Calculated properties

amorphous InGaZnO4 (cooled at 270 K/ps), O atom (of a hydroxyl; neighbours Zn at 1.97 Å (which has 4 O), Zn at 2.06 Å (4 O), Ga at 2.10 Å (5 O); H at 0.984 Å; 0.98 Å from the defect) at interstitial H (charge +1; as a hydroxyl; nearest metals Zn at 2.3 Å, Zn at 2.5 Å, Ga at 2.7 Å, Ga at 3.0 Å and In at 3.0 Å), 1 eV broadening, energy scale calibrated to ZnO's measured peak
functional: r2SCAN with a full core hole
remark: such values missed their lab check; a learned potential made the glass
E_onset (O K-edge, σ = 0.25 Mb): 533.88 eV
O K-edge XAS centroid (528–548 eV): 539.55 eV
location of the 1st of 2 maxima in the O K-edge absorption cross-section: 536.6 eV
O K-edge absorption peak energy (2nd of 2 peaks): 539.1 eV